Calculated properties

We ran DFT (r2SCAN) on Cu6AuSi (space group P-6m2) (remark: metallic, and in good metals electrons carry most of the heat) and found that its electronic heat conductivity λe at 300 K by the Wiedemann–Franz–Lorenz law is 79 W/mK, its B/G is 3.31, its longitudinal wave velocity is 4.73 km s⁻¹, its transverse acoustic velocity is 2.20 km s⁻¹, its vm is 2.47 km s⁻¹, its θ_Debye is 318 K and its glass limit of κ_lat is 0.95 W/mK.
When Ba2CuGeSi2 (space group Fmmm) is calculated with DFT (r2SCAN) (remark: metallic, and in good metals electrons carry most of the heat), the PBEsol Wiedemann-Franz electronic thermal conductivity κel at 300 K is 5.1 W/mK, the B/G is 1.33, the longitudinal wave velocity is 4.74 km s⁻¹, the transverse acoustic velocity is 2.91 km s⁻¹, the vm is 3.21 km s⁻¹, the θ_Debye is 323 K and the glass limit of κ_lat is 0.67 W/mK.
When Ni3Li5N3 (space group P-62m) is calculated with DFT (r2SCAN) (remark: metallic, and in good metals electrons carry most of the heat), the PBEsol Wiedemann-Franz electronic thermal conductivity κel at 300 K is 220 W/mK, the B/G is 1.63, the longitudinal wave velocity is 6.70 km s⁻¹, the transverse acoustic velocity is 3.89 km s⁻¹, the vm is 4.32 km s⁻¹, the θ_Debye is 572 K and the glass limit of κ_lat is 1.6 W/mK.
We ran DFT (r2SCAN) on SnGaCa2 (space group Amm2) (remark: metallic, and in good metals electrons carry most of the heat) and found that its electronic heat conductivity λe at 300 K by the Wiedemann–Franz–Lorenz law is 19 W/mK, its B/G is 1.34, its longitudinal wave velocity is 4.63 km s⁻¹, its transverse acoustic velocity is 2.83 km s⁻¹, its vm is 3.13 km s⁻¹, its θ_Debye is 305 K and its glass limit of κ_lat is 0.62 W/mK.
We ran DFT (r2SCAN) on InZnTiZr (space group P4mm) (remark: metallic, and in good metals electrons carry most of the heat) and found that its electronic heat conductivity λe at 300 K by the Wiedemann–Franz–Lorenz law is 14 W/mK, its B/G is 1.90, its longitudinal wave velocity is 4.98 km s⁻¹, its transverse acoustic velocity is 2.77 km s⁻¹, its vm is 3.09 km s⁻¹, its θ_Debye is 346 K and its glass limit of κ_lat is 0.83 W/mK.
We ran DFT (r2SCAN) on In2TaTi3 (space group P4/mmm) (remark: metallic, and in good metals electrons carry most of the heat) and found that its electronic heat conductivity λe at 300 K by the Wiedemann–Franz–Lorenz law is 20 W/mK, its B/G is 2.04, its longitudinal wave velocity is 4.72 km s⁻¹, its transverse acoustic velocity is 2.57 km s⁻¹, its vm is 2.87 km s⁻¹, its θ_Debye is 322 K and its glass limit of κ_lat is 0.78 W/mK.
When AlAg7 (space group Fm-3m) is calculated with DFT (r2SCAN) (remark: metallic, and in good metals electrons carry most of the heat), the electronic heat conductivity λe at 300 K by the Wiedemann–Franz–Lorenz law is 150 W/mK, the B/G is 3.21, the longitudinal wave velocity is 3.99 km s⁻¹, the transverse acoustic velocity is 1.87 km s⁻¹, the vm is 2.11 km s⁻¹, the θ_Debye is 244 K and the glass limit of κ_lat is 0.65 W/mK.
When Al7AgLa2 (space group P4mm) is calculated with DFT (r2SCAN) (remark: metallic, and in good metals electrons carry most of the heat), the electronic heat conductivity λe at 300 K by the Wiedemann–Franz–Lorenz law is 17 W/mK, the B/G is 1.69, the longitudinal wave velocity is 5.54 km s⁻¹, the transverse acoustic velocity is 3.19 km s⁻¹, the vm is 3.54 km s⁻¹, the θ_Debye is 381 K and the glass limit of κ_lat is 0.87 W/mK.
When In2MgY3 (space group Cmmm) is calculated with DFT (r2SCAN) (remark: metallic, and in good metals electrons carry most of the heat), the electronic heat conductivity λe at 300 K by the Wiedemann–Franz–Lorenz law is 22 W/mK, the B/G is 1.80, the longitudinal wave velocity is 4.30 km s⁻¹, the transverse acoustic velocity is 2.43 km s⁻¹, the vm is 2.71 km s⁻¹, the θ_Debye is 270 K and the glass limit of κ_lat is 0.57 W/mK.
When Y3Al4Ge2 (space group P-62m) is calculated with DFT (r2SCAN) (remark: metallic, and in good metals electrons carry most of the heat), the electronic heat conductivity λe at 300 K by the Wiedemann–Franz–Lorenz law is 7.8 W/mK, the B/G is 1.69, the longitudinal wave velocity is 5.63 km s⁻¹, the transverse acoustic velocity is 3.24 km s⁻¹, the vm is 3.60 km s⁻¹, the θ_Debye is 393 K and the glass limit of κ_lat is 0.91 W/mK.
When Ga5IrZr3 (space group P-62m) is calculated with DFT (r2SCAN) (remark: metallic, and in good metals electrons carry most of the heat), the electronic heat conductivity λe at 300 K by the Wiedemann–Franz–Lorenz law is 14 W/mK, the B/G is 1.74, the longitudinal wave velocity is 5.30 km s⁻¹, the transverse acoustic velocity is 3.03 km s⁻¹, the vm is 3.36 km s⁻¹, the θ_Debye is 387 K and the glass limit of κ_lat is 0.94 W/mK.
We ran DFT (r2SCAN) on Sc4GeSe3 (space group I4/mmm) (remark: metallic, and in good metals electrons carry most of the heat) and found that its electronic heat conductivity λe at 300 K by the Wiedemann–Franz–Lorenz law is 30 W/mK, its B/G is 1.53, its longitudinal wave velocity is 5.68 km s⁻¹, its transverse acoustic velocity is 3.36 km s⁻¹, its vm is 3.72 km s⁻¹, its θ_Debye is 404 K and its glass limit of κ_lat is 0.92 W/mK.